DFT results

Crystal & Space group & System & Functional & Result \\
\hline
ZnNb$_4$C$_2$As & P-6m2 & - & DFT (r2SCAN) & volume per atom 14.5 Å³/atom \\
Ag$_2$BaAs$_2$ & I4/mmm & +0.8% uniaxial deformation along [001] & DFT (r2SCAN) & reflectance R at λ = 589 nm 38.15 %; index of refraction at 589 nm 2.939; optical extinction coefficient at a wavelength of 589 nm 1.868; index of refraction at 193 nm 1.389; optical extinction coefficient at a wavelength of 193 nm 1.791 \\
CuZn$_7$O$_8$ & P4/mmm & - & DFT (PBEsol) & density of states within about 0.4 eV of the Fermi energy 0.133 states/eV per atom; spin polarization P close to the Fermi level -11.56 %; highest spin moment of any atom 0.277 Bohr magnetons \\
AlGa$_2$ScN$_4$ & Pmm2 & - & PBE0 & calculated E$_g$^dir 4.724 eV; median of the energy distribution of optical transitions 8.861 eV \\
VZrSnS$_6$ & P3m1 & - & rev-vdW-DF2 & E$_{form}$ -1.01 eV per atom \\
Ni3Zn & I4/mmm & - & vdW-DF & calculated energy band gap 0.00 eV \\
WTa$_4$ & I4/m & - & DFT (LDA) & density of states within about 0.2 eV of the Fermi energy 1.040 states/eV per atom \\
Al$_4$Ni$_2$Mn & R-3m & - & BEEF-vdW & density of states within about 0.2 eV of the Fermi energy 0.615 states/eV per atom; spin polarization P close to the Fermi level -63.54 %; highest spin moment of any atom 1.915 Bohr magnetons \\
Zn$_3$Cd$_2$MgS$_6$ & P3m1 & - & DFT (r2SCAN) & hole eff. mass (directional harmonic avg.) 0.618 mₑ \\
LaYO2Te & I4mm & -1.6% biaxial strain in the (001) plane & hybrid DFT (HSE06) & calculated energy band gap 2.25 eV \\
CrTiP & P-62m & ε$_{biax}$ = +2.4% in the (0001) plane, all other strains zero & DFT (PBEsol) & density of states within about 0.2 eV of the Fermi energy 0.546 states/eV per atom; ΔE vs. the undeformed cell 23.03 meV atom⁻¹; ⟨σ$_∥$⟩ (tension positive) 11.77 GPa \\
GaZnMn$_4$N$_2$ & P-6m2 & - & PET-OMat-S (machine-learned potential) & E$_{form}$ -0.29 eV per atom \\